First-principles data

Calculations on BeGa2O4 [I-42d] with hybrid DFT (HSE06) yield a calculated minimum direct band gap of 4.76 eV. Calculations on chalcopyrite CuBSe2 with hybrid DFT (HSE06) yield a calculated minimum direct band gap of 2.39 eV.